Calculated properties

Q: What does r²SCAN+rVV10 give for Mg_4 cluster on the hydroxylated (-111) surface of monoclinic HfO2 with 2.3 nm⁻² terminal OH and 2.3 nm⁻² bridging OH (most stable flat-lying geometry)?
A: The shortest Mg-Mg distance in the cluster is 2.88 Å, the shortest bond length to surface O is 2.00 Å, the Hirshfeld-partitioned net spin moment on the supported cluster is 0.1 Bohr magnetons and the cluster–support adhesion energy, E_adh (gas-phase cluster fixed in the adsorbed geometry as reference, positive for binding) is 4.11 eV.